DFT results

crystal & theory & result \\
\hline
V$_2$AlC (0001) (P6$_3$/mmc) on a TiO$_2$ (101) (I4$_1$/amd) substrate & r²SCAN+rVV10 & closest atomic contact across the interface 1.84 Å; dipole-induced potential shift at the interface -0.209 eV \\
TiO$_2$ (110) (P4$_2$/mnm) on a Si (111) (Fd-3m) substrate & r²SCAN+rVV10 & closest atomic contact across the interface 1.70 Å \\
Au (111) (Fm-3m) on a NaErS$_2$ (0001) (R-3m) substrate & r²SCAN+rVV10 & closest atomic contact across the interface 2.91 Å; dipole-induced potential shift at the interface 2.00 eV \\
Bi$_2$GeO$_5$ (100) (Cmc2$_1$) on a C (100) (Fd-3m) substrate & r²SCAN+rVV10 & closest atomic contact across the interface 1.22 Å \\
Cu (111) (Fm-3m) on a GeF$_2$ (101) (P2$_1$2$_1$2$_1$) substrate & r²SCAN+rVV10 & closest atomic contact across the interface 2.28 Å; dipole-induced potential shift at the interface 0.687 eV \\
P213 PtAl(100) on Fm-3m SrS(100) & r²SCAN+rVV10 & closest atomic contact across the interface 2.49 Å; dipole-induced potential shift at the interface 1.70 eV \\
Ti (10-10) (P6$_3$/mmc) on a SrS (100) (Fm-3m) substrate & r²SCAN+rVV10 & closest atomic contact across the interface 2.63 Å; dipole-induced potential shift at the interface 2.16 eV \\
Fm-3m Ir2P(110) on Pmc21 AlGaN2(100) [wurtzite (11-20)] & r²SCAN+rVV10 & closest atomic contact across the interface 2.10 Å; dipole-induced potential shift at the interface 0.715 eV \\
Pt$_2$Ge (10-10) (P-62m) on a BeS (110) (F-43m) substrate, lattice match 2 & r²SCAN+rVV10 & closest atomic contact across the interface 2.29 Å; dipole-induced potential shift at the interface -0.193 eV \\
Mo$_2$B (211) (I4/mcm) on a Ge (100) (Fd-3m) substrate, lattice match 2 & r²SCAN+rVV10 & closest atomic contact across the interface 2.57 Å; dipole-induced potential shift at the interface 0.302 eV \\
HfN (100) (Fm-3m) on an AlGaN$_2$ (010) (Pmc2$_1$) [wurtzite (10-10)] substrate & r²SCAN+rVV10 & closest atomic contact across the interface 2.08 Å; dipole-induced potential shift at the interface -2.38 eV \\
Ru (10-10) (P6$_3$/mmc) on a SrTiO$_3$ (100) (Pm-3m) substrate & r²SCAN+rVV10 & closest atomic contact across the interface 2.05 Å; dipole-induced potential shift at the interface 0.332 eV \\
P4/mmm FePt(001) on Pm-3m SrTiO3(100) & r²SCAN+rVV10 & closest atomic contact across the interface 1.93 Å; dipole-induced potential shift at the interface -0.0502 eV \\
Mo$_2$N (001) (I4$_1$/amd) on a BaZrO$_3$ (100) (Pm-3m) substrate & r²SCAN+rVV10 & closest atomic contact across the interface 2.14 Å; dipole-induced potential shift at the interface 0.950 eV \\
Au (111) (Fm-3m) on a CaI$_2$ (0001) (P-3m1) substrate & r²SCAN+rVV10 & closest atomic contact across the interface 3.36 Å; dipole-induced potential shift at the interface 0.880 eV \\
Pnma TiSi(001) on Fd-3m C(111), fit 4 & r²SCAN+rVV10 & closest atomic contact across the interface 1.98 Å \\
Pt (111) (Fm-3m) on a KPrTe$_2$ (10-14) (R-3m) substrate & r²SCAN+rVV10 & closest atomic contact across the interface 2.65 Å; dipole-induced potential shift at the interface 2.02 eV \\
Fm-3m NaCl(100) on P41212 SiO2(001) & r²SCAN+rVV10 & closest atomic contact across the interface 2.05 Å \\
Pd$_2$B (110) (Pnnm) on a SnO$_2$ (110) (P4$_2$/mnm) substrate, lattice match 2 & r²SCAN+rVV10 & closest atomic contact across the interface 2.20 Å; dipole-induced potential shift at the interface -1.91 eV \\
Fm-3m NdSe(100) on F-43m AlSb(110) & r²SCAN+rVV10 & closest atomic contact across the interface 3.17 Å; dipole-induced potential shift at the interface -2.11 eV \\
I4/mmm In(101) on Fm-3m AgCl(100) & r²SCAN+rVV10 & closest atomic contact across the interface 2.85 Å; dipole-induced potential shift at the interface -0.862 eV \\
YSi$_2$ (10-10) (P6/mmm) on an InGaP$_2$ (001) (P-4m2) [zincblende (100)] substrate & r²SCAN+rVV10 & closest atomic contact across the interface 2.33 Å; dipole-induced potential shift at the interface 0.589 eV \\
Fm-3m Pt(110) on P-62m CaP(10-10) & r²SCAN+rVV10 & closest atomic contact across the interface 2.29 Å; dipole-induced potential shift at the interface 2.50 eV \\
PtSb (10-10) (P6$_3$/mmc) on a KH (100) (Fm-3m) substrate & r²SCAN+rVV10 & closest atomic contact across the interface 1.87 Å; dipole-induced potential shift at the interface 1.90 eV \\
Pd$_3$Te$_2$ (010) (Cmcm) on a NbFeSb (110) (F-43m) substrate & r²SCAN+rVV10 & closest atomic contact across the interface 2.55 Å; dipole-induced potential shift at the interface 1.04 eV \\
Ru$_5$Si$_3$ (100) (Pbam) on a GaF$_3$ (0001) (R-3c) substrate & r²SCAN+rVV10 & closest atomic contact across the interface 1.71 Å; dipole-induced potential shift at the interface -3.24 eV \\
YMg (100) (Pm-3m) on a ZnO (11-20) (P6$_3$mc) substrate & r²SCAN+rVV10 & closest atomic contact across the interface 2.09 Å; dipole-induced potential shift at the interface -1.59 eV \\
I41/amd Sn(101) on F-43m BeS(110) & r²SCAN+rVV10 & closest atomic contact across the interface 2.65 Å; dipole-induced potential shift at the interface -0.696 eV \\
Ti$_3$AlC (100) (Pm-3m) on an AlTaO$_4$ (010) (Pbcn) substrate & r²SCAN+rVV10 & closest atomic contact across the interface 2.02 Å; dipole-induced potential shift at the interface 1.07 eV \\
HfTe$_2$ (0001) (P-3m1) on a Li$_2$Te (111) (Fm-3m) substrate & r²SCAN+rVV10 & closest atomic contact across the interface 3.16 Å; dipole-induced potential shift at the interface 0.336 eV \\
MoO$_2$ (010) (P2$_1$/c) on a GaSe (0001) (P-6m2) substrate & r²SCAN+rVV10 & closest atomic contact across the interface 2.99 Å; dipole-induced potential shift at the interface -0.151 eV \\
V$_2$GaC (0001) (P6$_3$/mmc) on a Si$_3$N$_4$ (10-10) (P6$_3$/m) substrate & r²SCAN+rVV10 & closest atomic contact across the interface 2.03 Å; dipole-induced potential shift at the interface -0.541 eV \\